Calculations on 1/2[1-10](111) slip in aluminum antimonide (space group F-43m) (shuffle-set slip) with LDA on r²SCAN geometries (remark: not checked against measurements) yield an unstable stacking fault energy γ_usf with relaxation only normal to the slip plane of 847 mJ/m².
With r²SCAN+rVV10, we obtain for CF₃COOH adsorbed on OH-terminated amorphous Al₂O₃ (7.2 OH nm⁻²) (coverage 0.90 × 10¹⁴ cm⁻², molecular state) (remark: one small patch, and a learned potential made the glass; the surface is metastable, as it has a lower form; at best metastable, as a reacted form is lower in r2SCAN+rVV10) an adsorbate charge state from Bader charge analysis (net charge, electron gain negative) of -0.10 e and an adsorption-induced vacuum level shift of -0.10 eV.
Calculations on a Ga atom (with a share of the trapped electrons; neighbours O at 1.86, 1.88 and 2.03 Å; nearest metal Zn at 2.42 Å; 1.43 Å from the defect) at an O vacancy (charge 0; the missing O was bonded to 1 Ga and 2 Zn; nearest metals Ga at 1.4 Å, Zn at 1.8 Å, Ga at 2.9 Å, Zn at 3.1 Å and Ga at 3.8 Å) in InGaZnO₄ in a low-density amorphous state at 5.53 g/cm³ with r²SCAN (remark: a learned potential made the glass) yield a change in s-orbital occupation in the atomic sphere relative to the same atom in the defect-free structure of 0.11.
With RPBE//rev-vdW-DF2, we obtain for Cl transfer from TiCpCl3* to Al(CH₃)₂* to form TiCpCl2* and Al(CH₃)₂Cl* on Al-terminated Al₃Ti(110) (remark: this method puts whole depositions too far uphill; an adsorbate has partly split) a ΔE_rxn (species adsorbed separately) of -0.28 eV.
Calculations on a Ga atom (neighbours O at 1.85, 1.85 and 1.85 Å; nearest metal Ga at 2.80 Å; 1.7 Å from the defect) with the most spin in its sphere at an O vacancy (charge +1; the missing O was bonded to 2 Ga and 2 Zn; nearest metals Ga at 1.7 Å, Zn at 2.0 Å, Ga at 2.5 Å, Zn at 2.7 Å and Zn at 2.9 Å) in amorphous Ga-Zn-O with Ga:Zn = 1:1 with LAK on r²SCAN geometries (remark: not checked against measurements; a learned potential made the glass; the isotropic part lacks core polarization; this form is never the stable one in HSE06) yield a Fermi contact term of the ⁶⁹Ga nucleus of 1922 MHz, a smallest-magnitude principal value of the ⁶⁹Ga hyperfine tensor of 1850 MHz, a ⁶⁹Ga hyperfine coupling Ayy (intermediate-magnitude principal value) of 1853 MHz and a ⁶⁹Ga HFC tensor principal value of greatest magnitude of 2063 MHz.
With PBEsol, we obtain for randomly distributed N interstitials in tungsten disilicide (space group I4/mmm) (3.2 for every 100 atomic sites of the perfect crystal) a ρ_calc of 9.79 g/cm^3 and a (V − V_perfect)/V_perfect at equal number of lattice sites (uncertainty ≥ 0.5 pp) of 2.2 %.
Calculations on LaMg₂Pd (space group Cmcm) (structure optimized with r2SCAN, axes chosen so that b > c > a) with r²SCAN yield a G/A (ballistic) across (001) of 0.338 ×10¹⁵ S/m², a G/A (ballistic) across (100) of 0.449 ×10¹⁵ S/m², a G/A (ballistic) across (010) of 0.216 ×10¹⁵ S/m², a G/A (ballistic) across (110) of 0.425 ×10¹⁵ S/m², a G/A (ballistic) across (101) of 0.432 ×10¹⁵ S/m² and a G/A (ballistic) across (011) of 0.307 ×10¹⁵ S/m².
With optB88-vdW//rev-vdW-DF2, we obtain for cyclo[C(CH₃)CH₂CH₂CH₂CH]* + * → cyclo[C(CH₃)CH₂CH₂CHCH]* + H* over Ru(0001) (remark: the same calculation in rev-vdW-DF2 missed its lab check) an activation barrier relative to the adsorbed reactant of 0.31 eV and an ETS − E(gas-phase reactant) of -1.08 eV.
With r²SCAN ΔSCF on r²SCAN+rVV10 geometries, we obtain for a surface Ru atom (bonded to H, 6 Al and 4 Ru, and to Si of the adsorbate; 0.1 Å above the adsorbate-free surface's top heavy atom; one of 2 alike) beside reacted SiH3(NMe2) (split into C2H7NSi (on Al and Ru) and 2 × H (on Ru)) on bare RuAl(110) (coverage 1.00 per nm²) (remark: its lab check passed, but had no case like this; its calibration, in a metal, may not carry over; other products may be lower) a Ru 3d5/2 core-level binding energy relative to EF (calibrated against one experimental peak) of 278.94 eV.
Calculations on an O atom (bonded to 1 In, 2 Ga and 1 Zn at 1.87 to 2.39 Å) in amorphous phase of In-Ga-Zn-O with 2:2:1 cation stoichiometry (no defects, quench #6) with HSE06 on r²SCAN geometries (remark: such values missed their lab check; a learned potential made the glass) yield a ¹⁷O quadrupolar coupling constant C_Q of 3.90 MHz.
With HSE06 (relaxed in HSE06) + transition-state theory with r²SCAN prefactors, we obtain for an O vacancy in amorphous In-Ga oxide (In:Ga = 1:5) (180-atom sample no. 4) (remark: a learned potential made the glass; not checked against measurements; corrected for the glass's own relaxation) an Ea from an Arrhenius fit of the defect diffusivity over 100–400 °C, charge state +2 of 1.22 eV and a log10 of the Arrhenius prefactor of the diffusivity in cm²/s for charge +2 between 100 and 400 °C of -0.8.
With r²SCAN, we obtain for O-vacancy defect near the interface of an amorphous SiO₂ film on amorphous InGaZnO₄ (model #2) (a-InGaZnO₄ side, 1.2 Å from interface 1, local coordination 1 In + 2 Zn) (remark: one site in one model; shallow levels aren't counted; the defect moves or rebonds away from this site; a nearby site is lower; a lower structure may be missing) a lowest-formation-energy charge state across the whole amorphous InGaZnO₄ band gap of 2 e.
Calculations on the OOH/Rh(111) adsorption system with optB88-vdW//rev-vdW-DF2 (remark: the same calculation in rev-vdW-DF2 missed its lab check; a bond is so stretched that an adsorbate may be little more than its pieces; some starts fell apart, so it may be short-lived) yield a formation energy ΔEf with respect to gaseous H₂O and H₂ of 2.96 eV.
With r²SCAN-D4//PBE0-D3(BJ), we obtain for the gas-phase reaction Rh(hfac)(C2H4)2 + NH3 → Rh(NH2)(C2H4)2 + Hhfac (hfac: hexafluoroacetylacetonato) (remark: not checked against measurements) a ΔH(298 K) of reaction of 187.0 kJ mol⁻¹.
With HSE06, we obtain for an O vacancy with added H near the interface of SiO2 on 4H-SiC(11-20) (0.6 Å into the amorphous SiO2 from interface 1) (remark: one site in one model; the passivant doesn't stay bonded at the defect; this method missed its lab check) an ε(+1/-1) − E_VBM, 4H-SiC of 1.69 eV.
With ωB97M-V/SMD//B3LYP-D4, we obtain for the aqueous cleavage of the Si-N bond of SiH3-NHSiH3 (a cluster model of hydrogen-rich nitride or polysilazane) by F⁻ (3 additional explicit water molecules, 1 M etchant, associative mechanism) (remark: this method missed its lab check) an Eel(reactant complex) − Eel(separated reactants) of -27.6 kJ mol⁻¹, an electronic energy ΔE of the first TS (formation of the silicon-fluorine bond) with the isolated reactants as zero of -29.8 kJ mol⁻¹, an electronic energy of INT1 (adduct) relative to the isolated reactants of -33.4 kJ mol⁻¹, an electronic energy of the second transition state (hydrogen transfer) with respect to the isolated reactants of 4.3 kJ mol⁻¹, a ΔE_elec of INT2 (adduct) vs. separated reactants of -6.1 kJ mol⁻¹ and an electronic energy change from the isolated reactants to the product complex of -56.3 kJ mol⁻¹.
Calculations on the gas-phase dissociative ionization e⁻ + Ti(C5Me5)(OMe)2 → Ti(OMe)2 + C5Me5⁺ + 2 e⁻ with ωB97M-V//ωB97X-D3(BJ) (remark: not checked against measurements) yield a reaction threshold energy from thermochemistry at 0 K of 10.73 eV.
Calculations on w-ZnO:Cd with Cd at 41.7% of cation sites (stress-free, Zn₂₈Cd₂₀O₄₈ SQS supercell, one configuration) with HSE06 (remark: not checked against measurements) yield a cell length a of 3.401 Å and a unit-cell dimension along the c axis of 5.427 Å.
Calculations on the aq. reaction producing CH₃COOH + Si(OH)(GeH₃)₂(OGeH₃) from CH₃C(O)OOH + Si(OH)(GeH₃)₃ (pure water as a continuum only, non-dissociated solutes at 1 mol/L) with ωB97M-V/C-PCM//B3LYP-D4 (remark: checked against only a few measurements) yield a ΔrG(25 °C) of -445.1 kJ mol⁻¹.
Calculations on the third transition state in the aqueous cleavage of the Si-O bond of Si(OH)3-OSn(OH)3 (a cluster model of a silicate of Sn) by HF2⁻ (3 further explicit waters, etchant at 1 mol/L, associative path; at this point: 3 H transfers) with B3LYP-D4/C-PCM yield a Si–O distance to the leaving group of 1.650 Å and a magnitude of the imaginary vibrational frequency of 573 cm-1.
With ωB97X-D3(BJ), we obtain for gaseous Ni(NH2NH)Cl (remark: a ground state's spin is unsure) a molecular dipole moment of 5.96 D.
With ωB97M-V/SMD//B3LYP-D4, we obtain for HO₂⁻-induced Si–Ge scission in SiH₂(GeH₃)-GeH₃ (a cluster mimicking SiGe) in aqueous medium via a pathway that preserves the reagent's O–O bond (3 additional explicit water molecules, 1 M etchant, associative mechanism) (remark: this method missed its lab check; ωB97M-V's barriers for Ge and SiGe are far above those from measured etch rates) an overall free-energy barrier ΔG‡ (25 °C, largest climb from the reactants or any earlier minimum) of 36.7 kJ mol⁻¹, a lg(k/s⁻¹) per bond from Eyring theory at 25 °C and c(etchant) = 1 mol/L of 6.4 and a log k2 (Eyring, per bond, k2 in M⁻¹ s⁻¹, 25 °C, infinite dilution) of 6.4.
Calculations on an O atom (bonded to 1 In, 2 Ga and 1 Zn; 3.27 Å from the defect) at an O vacancy (charge +2; the missing O was bonded to 1 In and 2 Ga; nearest metals Ga at 1.7 Å, Ga at 2.1 Å, In at 2.8 Å, Zn at 3.0 Å and Ga at 3.4 Å) in amorphous phase of In-Ga-Zn-O with 1:4:1 cation stoichiometry with r²SCAN (remark: such values missed their lab check; a learned potential made the glass; the sign means little, as η is near 1) yield a ¹⁷O quadrupolar coupling constant C_Q of -2.37 MHz and a quadrupolar asymmetry parameter ηQ of 0.96.
With rev-vdW-DF2//r²SCAN+rVV10, we obtain for the reaction O(surface) + 2 HF(g) → 2 F(surface) + H2O(g) on fluorinated rutile SnO₂(110) (4.7 terminal F/nm², 4.7 bridging F/nm²) after replacement of 2.3 O/nm² with 2 F each (A = 1.29 nm² per surface cell) (remark: not checked against measurements; a rebuilt layer, which a real surface needn't reach; sensitive to the slab's thickness) a mean reaction energy between zero coverage and this coverage of -0.15 eV and a mean ΔE_rxn from 1.6 nm⁻² up to this coverage of -0.49 eV.